Compound, System, Functional, Remark, BE(C 1s) relative to E_vac of the surface prior to adsorption (single-line experimental calibration) [eV]
α-cristobalite SiO2(101) with 4.9 single silanols per nm², "C atom (in C10H15Sr; bonded to 3 C and Sr; one of 5 alike) of reacted Sr(C5Me5)2 (split into C10H15Sr (on O) and C10H16 (with H from the slab, with no bond to the surface)), coverage 0.61 per nm²", r2SCAN ΔSCF on r2SCAN+rVV10 geometries, "its lab check passed, but had no case like this; other products may be lower", 288.53